Computed values

Q: What does PBEsol give for hexagonal lithium niobite (LiNbO2) (P63/mmc) (+1% biaxial strain in (11-20), no Poisson relaxation)?
A: The average nearest-neighbor distance ⟨d_NN⟩ is 2.122 Å, the shortest Nb nearest-neighbour distance is 2.129 Å and the longest Nb–neighbour distance in the first coordination sphere is 2.138 Å.

Q: What does PBEsol give for rhombohedral HfSi2Ta (R-3m) (+2% [11-20] uniaxial strain, lateral dimensions fixed)?
A: The average nearest-neighbor distance ⟨d_NN⟩ is 2.579 Å, the shortest Hf nearest-neighbour distance is 2.636 Å and the longest Hf–neighbour distance in the first coordination sphere is 2.663 Å.

Task: estimate the LDA result for hexagonal Ba2Cs (P63/mmc) (remark: doubtful).
Answer: average nearest-neighbor distance ⟨d_NN⟩ 4.378 Å, lattice parameter along the a axis 8.319 Å and average Ba-site bond length (6 nearest neighbors) 4.154 Å

Task: estimate the PBEsol result for rhombohedral AlCdInO4 (R3m) (-1.5% [0001] uniaxial strain, lateral dimensions fixed).
Answer: average nearest-neighbor distance ⟨d_NN⟩ 1.979 Å, shortest In nearest-neighbour distance 2.162 Å and longest In–neighbour distance in the first coordination sphere 2.198 Å

Task: estimate the LDA result for LiLaBi2O7 (I-4m2) (+5.4% shear strain between [100] and [001]).
Answer: average nearest-neighbor distance ⟨d_NN⟩ 2.116 Å, shortest La nearest-neighbour distance 2.575 Å and longest La–neighbour distance in the first coordination sphere 2.877 Å

Q: What does PBEsol give for a sheet of TiOCl (-2.4% biaxial strain in its plane)?
A: The average nearest-neighbor distance ⟨d_NN⟩ is 2.093 Å, the thickness between the outermost atoms is 5.064 Å, the shortest Cl nearest-neighbour distance is 2.380 Å and the longest Cl–neighbour distance in the first coordination sphere is 2.380 Å.

Q: What does PBE give for hexagonal La7Ni3 (P63mc) (+2% biaxial strain in (10-10), no Poisson relaxation)?
A: The average nearest-neighbor distance ⟨d_NN⟩ is 2.897 Å, the shortest La nearest-neighbour distance is 2.847 Å and the longest La–neighbour distance in the first coordination sphere is 3.128 Å.

Task: estimate the PBEsol result for AgAu2Sn (R3m) (on the lattice of AgCu2Sn).
Answer: average nearest-neighbor distance ⟨d_NN⟩ 2.693 Å and average first-shell bond length around the Au site 2.872 Å

Task: estimate the PBEsol result for tetragonal HZO (HfZrO4) (I-4m2) (fixed HfTiO4 cell).
Answer: average nearest-neighbor distance ⟨d_NN⟩ 1.987 Å and average Zr-site bond length (6 nearest neighbors) 2.024 Å

Q: What does PBE give for GeSi5 (P31m) (on the lattice of SnSi5)?
A: The average nearest-neighbor distance ⟨d_NN⟩ is 2.435 Å and the average Ge-site bond length (4 nearest neighbors) is 2.483 Å.

Q: What does PBEsol give for hexagonal C2SiTi (P63mc) (fixed HfSiC2 cell)?
A: The average nearest-neighbor distance ⟨d_NN⟩ is 1.982 Å and the average Ti-site bond length (4 nearest neighbors) is 2.078 Å.

Task: estimate the PBEsol result for trigonal Al2Ga (P-3m1) (+4.5% shear deformation between [1-100] and [0001]).
Answer: average nearest-neighbor distance ⟨d_NN⟩ 2.838 Å, shortest Ga nearest-neighbour distance 2.842 Å and longest Ga–neighbour distance in the first coordination sphere 3.348 Å